Simulation summary

Within r2SCAN meta-GGA, an O atom (bonded to 2 In, 1 Ga and 1 Zn; 2.61 Å from the defect) at interstitial H (charge -1; as H on metal; nearest metals In at 1.8 Å, Zn at 2.7 Å, Zn at 2.7 Å, Ga at 2.9 Å and Ga at 3.3 Å) in InGaZnO₄ in a low-density amorphous state at 5.24 g/cm³ (remark: such values missed their lab check; a learned potential made the glass; usually not the lowest form at this charge; the sign means little, as η is near 1) is found to have an electric quadrupole coupling constant C_Q of the O-17 nucleus of 2.44 MHz and an asymmetry ηQ of the quadrupole coupling tensor of 0.95.